MgHgZn6S4Te4 [Pm] by r²SCAN0 (remark: doubtful: it includes the strain energy of another functional's geometry) → energy of mixing ΔE_mix (reference states: MgZn3S2Te2 and HgZn3S2Te2, both in space group R3m) -1.850 meV/atom